First-principles data

rhombohedral Cs8I4Cl3F (space group No. 166) was studied in r2SCAN+rVV10, where its first-neighbor distance r(Cs–F) equals 3.23 Å, its first-neighbor distance r(Cs–Cl) equals 3.43 Å and its first-neighbor distance r(Cs–I) equals 3.74 Å.
Within r2SCAN+rVV10, SrLaBi2S6 (space group P21/c) is found to have a smallest sulfur–sulfur separation d_min of 2.12 Å, a first-neighbor distance r(Bi–S) of 2.58 Å, a first-neighbor distance r(La–S) of 2.92 Å and a first-neighbor distance r(Sr–S) of 3.05 Å.
SrPdAu4 (space group P-6m2) was studied in r2SCAN, where its smallest gold–gold separation d_min equals 2.78 Å, its first-neighbor distance r(Pd–Au) equals 2.79 Å and its first-neighbor distance r(Sr–Pd) equals 3.24 Å.
Within r2SCAN+rVV10, monoclinic PtBr2Cl6 (space group No. 15) is found to have a first-neighbor distance r(Pt–Cl) of 2.28 Å and a first-neighbor distance r(Br–Cl) of 2.35 Å.
Within r2SCAN, cubic CuCo4FeSe8 (space group No. 216) is found to have a first-neighbor distance r(Co–Se) of 2.36 Å, a first-neighbor distance r(Fe–Se) of 2.37 Å and a first-neighbor distance r(Cu–Se) of 2.39 Å.
Within r2SCAN, orthorhombic Yb2Pd3Ge5 (space group No. 72) is found to have a first-neighbor distance r(Pd–Ge) of 2.41 Å and a first-neighbor distance r(Yb–Ge) of 3.03 Å.
monoclinic InPaBr6 (space group No. 12) was studied in r2SCAN+rVV10, where its first-neighbor distance r(Pa–Br) equals 2.70 Å and its first-neighbor distance r(In–Br) equals 3.19 Å.
CsReBr6 (space group C2/c) was studied in r2SCAN+rVV10, where its first-neighbor distance r(Re–Br) equals 2.48 Å and its first-neighbor distance r(Cs–Br) equals 3.66 Å.
orthorhombic Nb3V2Ru (space group No. 65) was studied in r2SCAN, where its first-neighbor distance r(Nb–Ru) equals 2.73 Å and its first-neighbor distance r(Nb–V) equals 2.73 Å.
monoclinic Zr3TiCo3 (space group No. 12) was studied in r2SCAN, where its first-neighbor distance r(Ti–Co) equals 2.30 Å, its smallest cobalt–cobalt separation d_min equals 2.31 Å and its first-neighbor distance r(Zr–Co) equals 2.62 Å.
Within r2SCAN, FeRhIrPt (space group Pmmm) is found to have a first-neighbor distance r(Fe–Ir) of 2.68 Å and a first-neighbor distance r(Rh–Pt) of 2.68 Å.
Within r2SCAN+rVV10, Cu2C4N2H4SI2 (space group P-1) is found to have a first-neighbor distance r(N–H) of 1.02 Å, a first-neighbor distance r(C–H) of 1.08 Å, a first-neighbor distance r(C–N) of 1.34 Å, a first-neighbor distance r(C–S) of 1.70 Å, a first-neighbor distance r(Cu–N) of 2.02 Å and a first-neighbor distance r(Cu–S) of 2.26 Å.
trigonal KTlZrBr6 (space group No. 163) was studied in r2SCAN+rVV10, where its first-neighbor distance r(Zr–Br) equals 2.63 Å, its first-neighbor distance r(K–Br) equals 3.24 Å and its first-neighbor distance r(Tl–Br) equals 3.26 Å.
hexagonal Zr3Fe2Zn3 (space group No. 189) was studied in r2SCAN, where its first-neighbor distance r(Fe–Zn) equals 2.61 Å and its first-neighbor distance r(Zr–Fe) equals 2.70 Å.
tetragonal Mg2Ag9In (space group No. 123) was studied in r2SCAN, where its smallest silver–silver separation d_min equals 2.90 Å, its first-neighbor distance r(Mg–Ag) equals 2.91 Å and its first-neighbor distance r(Ag–In) equals 2.93 Å.
Fe2Pt9Au (space group P4/mmm) was studied in r2SCAN, where its first-neighbor distance r(Fe–Pt) equals 2.68 Å, its smallest platinum–platinum separation d_min equals 2.73 Å and its first-neighbor distance r(Pt–Au) equals 2.77 Å.
orthorhombic InGa6Al (space group No. 38) was studied in r2SCAN, where its smallest gallium–gallium separation d_min equals 2.67 Å, its first-neighbor distance r(Ga–Al) equals 2.78 Å and its first-neighbor distance r(In–Ga) equals 2.91 Å.
hexagonal Mg6Ge2Si (space group No. 189) was studied in r2SCAN, where its first-neighbor distance r(Mg–Ge) equals 2.67 Å and its first-neighbor distance r(Mg–Si) equals 2.73 Å.
orthorhombic Eu2BiFeO7 (space group No. 74) was studied in r2SCAN+U, where its first-neighbor distance r(Fe–O) equals 2.00 Å, its first-neighbor distance r(Bi–O) equals 2.08 Å and its first-neighbor distance r(Eu–O) equals 2.27 Å.
Within r2SCAN, orthorhombic Ta2Co3Rh3 (space group No. 47) is found to have a first-neighbor distance r(Co–Rh) of 2.63 Å and a first-neighbor distance r(Ta–Co) of 2.63 Å.
Within r2SCAN, tetragonal Y2RhAl4Ge2 (space group No. 139) is found to have a first-neighbor distance r(Rh–Al) of 2.48 Å, a first-neighbor distance r(Al–Ge) of 2.80 Å and a first-neighbor distance r(Y–Ge) of 2.97 Å.
tetragonal TiMnPt6 (space group No. 123) was studied in r2SCAN, where its smallest platinum–platinum separation d_min equals 2.75 Å, its first-neighbor distance r(Ti–Pt) equals 2.75 Å and its first-neighbor distance r(Mn–Pt) equals 2.77 Å.
Within r2SCAN, La12MgNi6 (space group Im-3) is found to have a smallest nickel–nickel separation d_min of 2.56 Å, a first-neighbor distance r(La–Ni) of 2.74 Å and a first-neighbor distance r(La–Mg) of 3.72 Å.
tetragonal VAgAu2 (space group No. 123) was studied in r2SCAN, where its first-neighbor distance r(V–Au) equals 2.78 Å and its smallest silver–silver separation d_min equals 2.90 Å.
cubic Cr3Ge (space group No. 223) was studied in r2SCAN, where its smallest chromium–chromium separation d_min equals 2.34 Å and its first-neighbor distance r(Cr–Ge) equals 2.61 Å.
triclinic Hg2Ga2I7 (space group No. 1) was studied in r2SCAN+rVV10, where its first-neighbor distance r(Ga–I) equals 2.51 Å and its smallest mercury–mercury separation d_min equals 2.82 Å.
Within r2SCAN, rhombohedral Na2AmIO6 (space group No. 148) is found to have a first-neighbor distance r(I–O) of 1.89 Å, a first-neighbor distance r(Am–O) of 2.32 Å and a first-neighbor distance r(Na–O) of 2.36 Å.
SrAgFe2Cl8 (space group C2/m) was studied in r2SCAN+U+rVV10, where its first-neighbor distance r(Fe–Cl) equals 2.18 Å, its first-neighbor distance r(Ag–Cl) equals 2.49 Å and its first-neighbor distance r(Sr–Cl) equals 2.80 Å.
monoclinic K2PbPaS4 (space group No. 10) was studied in r2SCAN+rVV10, where its first-neighbor distance r(Pa–S) equals 2.71 Å, its first-neighbor distance r(Pb–S) equals 2.96 Å and its first-neighbor distance r(K–S) equals 3.11 Å.
C13H13ClCuN2O2 (space group P-1) was studied in r2SCAN+rVV10, where its first-neighbor distance r(H–O) equals 0.98 Å, its first-neighbor distance r(H–C) equals 1.08 Å, its first-neighbor distance r(N–C) equals 1.29 Å, its first-neighbor distance r(C–O) equals 1.32 Å, its first-neighbor distance r(N–Cu) equals 1.94 Å and its first-neighbor distance r(Cu–Cl) equals 2.20 Å.
Within r2SCAN+U, monoclinic Pu2F5 (space group No. 15) is found to have a first-neighbor distance r(Pu–F) of 2.41 Å.
Within r2SCAN, tetragonal Fe19GaN5 (space group No. 83) is found to have a first-neighbor distance r(Fe–N) of 1.90 Å, a smallest iron–iron separation d_min of 2.66 Å and a first-neighbor distance r(Fe–Ga) of 2.68 Å.